First-principles data

| Formula | Space group | Theory | Result |
|---|---|---|---|
| Ni$_{5}$GeSn | P4/mmm, #123 | DFT (r2SCAN) | near-Fermi-level density of states (DOS, window half-width ≈ 0.2 eV) 0.512 states/eV per atom |
| Mg2ZrTi3O10 | Cm | SevenNet-0+D3(BJ) (machine-learned potential) | formation enthalpy -3.09 eV per atom |
| AgGaCl3Br | P1 | HSE06+BSE | ground-state direct-exciton binding energy 1.236 eV; energy of the first bright exciton 3.492 eV; refractive index at 589 nm including excitonic effects 1.862 |
| SrAgTeCl | P4/nmm | DFT-LDA | hole effective mass (harmonic mean over directions) 0.447 m_e |